BaZnGa (#62)
functional: DFT-HSE06
density of states within about 0.4 eV of the Fermi energy: 0.581 states/eV per atom

VNi (#62), niobium atom occupying a vanadium lattice site (Nb_V) (10-fold site), sublattice concentration 1/16
functional: DFT-HSE06
density of states within about 0.4 eV of the Fermi energy: 0.578 states/eV per atom

Y3TiGa12 (#123), neutral gallium vacancy defect (Vac_Ga) (site 3 of 5), 32 atoms per supercell
functional: HISS
density of states within about 0.4 eV of the Fermi energy: 0.328 states/eV per atom

Zr2Si (#140)
functional: optB88-vdW
density of states within about 0.4 eV of the Fermi energy: 0.617 states/eV per atom

CuNiIrS4 (#74), neutral copper vacancy defect (Vac_Cu), 28 atoms per supercell
functional: HSEsol
density of states within about 0.4 eV of the Fermi energy: 0.339 states/eV per atom

NbRhNi (#38)
functional: optPBE-vdW
density of states within about 0.4 eV of the Fermi energy: 0.747 states/eV per atom

YbAs (#225), lanthanum atom occupying an ytterbium lattice site (La_Yb), sublattice concentration 1/16
functional: DFT-r2SCAN
remark: doubtful
density of states within about 0.4 eV of the Fermi energy: 4.885 states/eV per atom

Ti4O5 (#87), bromine atom occupying an oxygen lattice site (Br_O) (4-fold site), sublattice concentration 1/20
functional: HISS
remark: doubtful: the cell isn't fully relaxed
density of states within about 0.4 eV of the Fermi energy: 0.184 states/eV per atom

SrPd2InSi (#129), calcium atom occupying a strontium lattice site (Ca_Sr), doped with 25% calcium
functional: LAK
density of states within about 0.4 eV of the Fermi energy: 0.496 states/eV per atom

La4AgGa (#124)
functional: DFT-HSE06
density of states within about 0.4 eV of the Fermi energy: 1.020 states/eV per atom

W2RuNi (#123), iridium atom occupying a ruthenium lattice site (Ir_Ru), sublattice concentration 1/8
functional: HSEsol
density of states within about 0.4 eV of the Fermi energy: 0.403 states/eV per atom

TiAl2 (#141), germanium atom occupying an aluminum lattice site (Ge_Al) (next to 6 Al and 6 Ti), sublattice concentration 1/16
functional: HISS
density of states within about 0.4 eV of the Fermi energy: 0.324 states/eV per atom